Calculated properties

Mg₂Zn₃SSe₄ (Cm) / PBEsol / compression modulus: 59 GPa
InAlAsP (Pmmn) / PBEsol / compression modulus: 82 GPa
YWN₃ (Pm) / PET-OMat-S (machine-learned potential) / compression modulus: 115 GPa
TlLaTe2 (R3m) / PET-MAD-S 1.6 (machine-learned potential) / compression modulus: 26 GPa
RbBeP (P6̄m2) / PBEsol / compression modulus: 46 GPa
Sc₂RuNi (P4/mmm) / HSE06 / compression modulus: 130 GPa
SrGe₂Te₃ (P3̄m1) / rev-vdW-DF2 / compression modulus: 45 GPa
Sr₄ZnS₅ (I4/mmm) / SevenNet-l3i5+D3(BJ) (machine-learned potential) / compression modulus: 54 GPa